Simulation summary

Calculations on atomic F coadsorbed with 10.7 preadsorbed C atoms per nm² on Mo(110) (supercell area of 1.12 nm²) with rev-vdW-DF2 (remark: the surface itself rearranges; the layer rearranges into a lower form than its reference; may include a further rebuilding of the surface) yield a shortest bond from adsorbate F to surface Mo of 1.89 Å.